According to r2SCAN, the neutral Au self-interstitial in AuPt (space group R-3m) (supercell of 32 atoms) has a largest atomic shift in the host crystal of 0.569 Å. According to PBE, the neutral Ta self-interstitial in NbTaY$_2$O$_8$ (space group P2) (supercell of 24 atoms) has a largest atomic shift in the host crystal of 0.287 Å. At the PBEsol level, neutral H at an interstitial site in ordered CdS$_{0.75}$Se$_{0.25}$ (space group P3m1) (supercell of 32 atoms) shows a largest atomic shift in the host crystal of 0.803 Å. At the PBEsol level, the neutral O self-interstitial in BST50 (BaSrTi$_2$O$_6$) (space group Cm) (supercell of 30 atoms) shows a largest atomic shift in the host crystal of 0.946 Å.